DFT-PBEsol run on GaN (gallium mononitride), gallium-site copper, defect charge -1, spin magnetic moment 1 μB (remark: sensitive to a small gap between the defect's levels) finished: spring constant for stretching between copper and the closest nitrogen atom = 4.7 eV/Å², Cu–N stretching force constant for the 2nd nearest N atom = 3.9 eV/Å², spring constant for stretching between copper and the 3rd to 4th closest nitrogen atoms = 3.3 eV/Å²